First-principles data

| crystal | case | method | remark | result |
|---|---|---|---|---|
| SiH2(NHtBu)2 adsorbed on amorphous InGaZnO4 with 6.9 OH per nm² | coverage 0.43 per nm², intact | r²SCAN+rVV10 | not checked against measurements; one small patch, and a learned potential made the glass; the surface is metastable, as it has a lower form; a bond of the surface opens | adsorption energy (negative if bound) -1.69 eV |
| amorphous SiO₂ with 4.1 OH groups/nm² | S atom (in a molecule with no bond to the surface; bonded to H and C; accepting 2 H bonds from O) of intact adsorbed BuSH, adsorbate coverage of 0.69 per nm² | r²SCAN+rVV10 | one small patch, and a learned potential made the glass; the surface is metastable, as it has a lower form | bond length S-H 1.34 Å; bond length S-C 1.82 Å; shortest hydrogen-bond length from H to its acceptor (accepted from O) 2.18 Å; height above the adsorbate-free surface's top heavy atom 0.9 Å |